Computed values

Nb2Cr3Ru (R-3m, rhombohedral) | PBEsol+DMFT | maximum long-time d-shell magnetic moment in the paramagnetic phase: 0.360 Bohr magnetons | maximum instantaneous local moment of a d shell: 2.031 Bohr magnetons | effective mass enhancement: 1.271
Pt4CoAl5 (P4/mmm, tetragonal), +1.5% shear deformation between [001] and [100] | PBEsol+DMFT | maximum long-time d-shell magnetic moment in the paramagnetic phase: 0.399 Bohr magnetons | maximum instantaneous local moment of a d shell: 1.350 Bohr magnetons | effective mass enhancement: 1.310
NiRh3Co4 (P4mm, tetragonal) | PBEsol+DMFT | maximum long-time d-shell magnetic moment in the paramagnetic phase: 0.921 Bohr magnetons | maximum instantaneous local moment of a d shell: 1.678 Bohr magnetons | effective mass enhancement: 2.213
C10H10Br2N2Pd (C2/m, monoclinic), (100) in-plane biaxial strain of -1% | PBEsol+DMFT | maximum long-time d-shell magnetic moment in the paramagnetic phase: 0.017 Bohr magnetons | maximum instantaneous local moment of a d shell: 0.819 Bohr magnetons
Ta5Pd2 (I4/mmm) | PBEsol+DMFT | maximum long-time d-shell magnetic moment in the paramagnetic phase: 0.004 Bohr magnetons | maximum instantaneous local moment of a d shell: 0.802 Bohr magnetons | effective mass enhancement: 1.004
SrRuFeO6 (P312) | PBEsol+DMFT | maximum long-time d-shell magnetic moment in the paramagnetic phase: 2.893 Bohr magnetons | maximum instantaneous local moment of a d shell: 3.139 Bohr magnetons
β-MoSi2 (P6222) | PBEsol+DMFT | maximum long-time d-shell magnetic moment in the paramagnetic phase: 0.000 Bohr magnetons | maximum instantaneous local moment of a d shell: 1.674 Bohr magnetons
Co3NiGa2 (P-3m1), on the lattice of Rh3NiGa2 | PBEsol+DMFT | maximum long-time d-shell magnetic moment in the paramagnetic phase: 0.618 Bohr magnetons | maximum instantaneous local moment of a d shell: 1.541 Bohr magnetons | effective mass enhancement: 2.296
MnRuPt2Ni2 (P2/m, monoclinic) | PBEsol+DMFT | maximum long-time d-shell magnetic moment in the paramagnetic phase: 3.250 Bohr magnetons | maximum instantaneous local moment of a d shell: 3.490 Bohr magnetons
Ba2FeTaO6 (Fm-3m, cubic), ordered P4/mmm structure with 100% unlike-atom pairs | PBEsol+DMFT (remark: not the ground state) | maximum long-time d-shell magnetic moment in the paramagnetic phase: 4.715 Bohr magnetons | maximum instantaneous local moment of a d shell: 4.742 Bohr magnetons
MnPdSeS3 (Cm, monoclinic), uniaxial [010] strain of +1.6%, laterally clamped | PBEsol+DMFT | maximum long-time d-shell magnetic moment in the paramagnetic phase: 3.239 Bohr magnetons | maximum instantaneous local moment of a d shell: 3.468 Bohr magnetons
Hf2Mn2Zn (Immm, orthorhombic) | PBEsol+DMFT | maximum long-time d-shell magnetic moment in the paramagnetic phase: 0.547 Bohr magnetons | maximum instantaneous local moment of a d shell: 2.024 Bohr magnetons | effective mass enhancement: 1.409